{"formula": "Ti2NbGe6 (titanium niobium germanide)", "case": "thin (001)-oriented layer, thickness ≈ 14 Å, indexed as {0001} in the underlying hexagonal cell", "xc": "r2SCAN", "WF [eV]": 4.10}
{"formula": "Ba4Bi2O (barium bismuth oxide)", "sg": "I4mm, tetragonal", "case": "(100) facet, t_film = 7.8 Å", "xc": "r2SCAN", "WF [eV]": 2.70}
{"formula": "intermetallic Lu2Ni2In", "case": "thin (100)-oriented layer, ≈7-Å-thick layer", "xc": "BEEF-vdW", "WF [eV]": 3.49}
{"formula": "CeCoGe (cerium cobalt germanide)", "sg": "P4/nmm, tetragonal", "case": "(100) facet, t_film = 4.1 Å", "xc": "r2SCAN", "WF [eV]": 2.89}